Simulation summary

Al$_{4}$N$_{3}$P [P3m1, no. 156], at 9 GPa; LDA; mean density of states in a window of roughly ±0.2 eV centred on E$_{F}$: 0.115 states/eV per atom
IrRhZnGa [F$\bar{4}$3m, no. 216]; PBEsol; mean density of states in a window of roughly ±0.2 eV centred on E$_{F}$: 0.248 states/eV per atom; ⟨v$_{F}$⟩: 9.009 10⁵ m/s
Mn$_{2}$PtGe [P4/mmm, no. 123], -1.2% [100] uniaxial strain; SCAN; mean density of states in a window of roughly ±0.2 eV centred on E$_{F}$: 0.539 states/eV per atom; ⟨v$_{F}$⟩: 4.803 10⁵ m/s; spin polarization near the Fermi level: 4.90 %; highest spin magnetic moment among all atomic sites: 3.899 Bohr magnetons
PtAlO$_{4}$ [Cmmm, no. 65]; HSE06; mean density of states in a window of roughly ±0.2 eV centred on E$_{F}$: 0.325 states/eV per atom
CoCuAl2 [Cmme]; LDA; mean density of states in a window of roughly ±0.2 eV centred on E$_{F}$: 0.116 states/eV per atom
Sr$_{2}$Pt$_{2}$GaGe [P4mm, no. 99]; optB88-vdW; mean density of states in a window of roughly ±0.2 eV centred on E$_{F}$: 0.685 states/eV per atom
Ni3Sn [I4/mmm], -2% biaxial strain in the (110) plane; r2SCAN+rVV10; mean density of states in a window of roughly ±0.2 eV centred on E$_{F}$: 0.600 states/eV per atom; ⟨v$_{F}$⟩: 4.309 10⁵ m/s; E(ε) − E(0): 9.277 meV per atom; average in-plane normal stress (+ tensile, − compressive): -5.695 GPa
PdTa$_{2}$S$_{4}$Se$_{2}$ [C2/m, no. 12]; r2SCAN+D3(BJ); mean density of states in a window of roughly ±0.2 eV centred on E$_{F}$: 0.158 states/eV per atom
ordered NbW$_{0.25}$Mo$_{0.75}$ [P4/mmm, no. 123]; HSE06; mean density of states in a window of roughly ±0.2 eV centred on E$_{F}$: 0.562 states/eV per atom
Ta$_{5}$Ru [C2/m, no. 12], -1.5% [010] uniaxial strain; r²SCAN; mean density of states in a window of roughly ±0.2 eV centred on E$_{F}$: 0.684 states/eV per atom; E(ε) − E(0): 2.563 meV per atom; uniaxial stress (+ tensile, − compressive): -3.286 GPa
YScZn2 [P4/mmm]; HSEsol; mean density of states in a window of roughly ±0.2 eV centred on E$_{F}$: 0.569 states/eV per atom; ⟨v$_{F}$⟩: 4.576 10⁵ m/s
zinc diarsenide (ZnAs$_{2}$) [P$\bar{3}$m1, no. 164]; LDA; mean density of states in a window of roughly ±0.2 eV centred on E$_{F}$: 0.351 states/eV per atom; ⟨v$_{F}$⟩: 9.087 10⁵ m/s